Calculations on an In atom (bonded to 5 O; to 6 O without the defect; 2.64 Å from the defect) at an O vacancy (charge +2; the missing O was bonded to 3 In; nearest metals In at 2.2 Å, In at 2.4 Å, In at 2.6 Å, In at 3.0 Å and In at 3.4 Å) in In2O3 in the amorphous phase with LAK on r2SCAN geometries (remark: such values missed their lab check, which had only other elements; a learned potential made the glass; the sign means little, as η is near 1) yield a quadrupole coupling C_Q of ¹¹⁵In of -141 MHz.
With r2SCAN, we obtain for the (W(In)–Zn(Ga)) defect complex in monoclinic InGaZnO4 (P2/m) (ordered cation arrangement, at the In site with 6 O nearest neighbours, mean distance 2.19 Å, net magnetization 1 μB in charge state +1 and 2 μB in charge state 0, metastable structure in charge state +1) (remark: one charge would lose its carrier to a band; this method missed its lab check) a transition level above valence band (+1/0) of 2.08 eV and a transition level below conduction band (+1/0) of -0.29 eV.
Calculations on hydrogen transfer from cyclo[CH2CH2CH2CH2CH]* to the mixed Al–Cu-terminated η2-CuAl(001) surface (axes b < c < a), giving cyclo[CH2CH2CH2CHCH]* + H* with r2SCAN+rVV10//rev-vdW-DF2 (remark: not checked against measurements) yield a reaction energy (each species adsorbed separately) of 0.29 eV.
With r2SCAN+rVV10, we obtain for the etch step NF3(g) → F (on 1 Zn) + NF2 (on 1 S) (NF3 breaking its N-F bond) on clean zincblende ZnS(110) (surface area of 1.22 nm² per cell) a F-N distance at the transition state (a bond that the reaction breaks) of 1.82 Å and a lower bound on the transition state's imaginary frequency of 94 cm-1.
Calculations on SiHMe3 adsorbed on hydroxylated rutile SnO2(110), with 4.7 terminal OH and 4.7 bridging OH per nm² (coverage 0.78 per nm², reacted: split into SiC3H9 (on O) and OH (with O from the surface, unbound), 1 Si-H bond opened) with RPBE-D3//r2SCAN+rVV10 (remark: not checked against measurements; electrons probably enter the slab's conduction band, so it's sensitive to the cell and method; depends on the slab's thickness; other products may be lower) yield a reactive adsorption energy from the gas (negative if exothermic) of -1.15 eV.
With a mean-field microkinetic model on r2SCAN+rVV10//rev-vdW-DF2 (worse than guessing on published processes), we obtain for thermal ALD of ZrAl3 on Al-terminated D023-ZrAl3(110) from ZrBr4, then Al(CH3)3, then H2 (doses: 10 Pa for 2 s then 100 Pa for 10 s then 100 Pa for 10 s, with 5 s purges) (remark: this model missed its lab check; saturation is unsure, as dense layers rebuild the surface; the cycles deposit an excess of the co-reactant's metal, off the film's composition, with solid C favoured; the amount may depend on the film's assumed reach; the co-reactant alone keeps depositing its own metal) a net Al growth per cycle (400 °C) of 70 atoms/nm² and a net Zr growth per cycle (400 °C) of 5.5 atoms/nm².
With HISS, we obtain for interstitial H next to interstitial O in beta-Ga2O3 (C2/m) (net spin 1 μB at charge 0 and 0 μB at charge -1, in a metastable form at charge -1) (remark: one charge is never the lowest (negative U)) a mass-weighted displacement ΔQ between the charge states (0/-1) of 4.05 amu^½ Å and a largest displacement of an atom between the charge states (0/-1) of 0.37 Å.
Calculations on gaseous TaBr3I2 with ωB97X-D3(BJ) yield a dipole moment of 0.43 D.